Crystal & Symmetry & Method & Mean distance from the La site to its 4 nearest neighbours [Å] \\
\hline
monoclinic SrLa$_2$O$_4$ & #12 & r²SCAN+D3(BJ) & 2.374 \\